DFT results

Q: What does HSE06 give for BaFeSeO6 (P312, No. 149)?
A: The total magnetic moment per atom is 0.22 μ_B/atom.

Task: estimate the PBEsol result for Ag2CdGeS3Se (Cm, No. 8).
Answer: volume 23.0 A^3/atom

Task: estimate the LDA result for Hf4CO3 (P4/mmm, No. 123).
Answer: volume 11.3 A^3/atom

Task: estimate the PBEsol result for HfPdPb (F-43m, No. 216) (remark: without LO-TO splitting).
Answer: highest Γ-point phonon frequency 178 cm^-1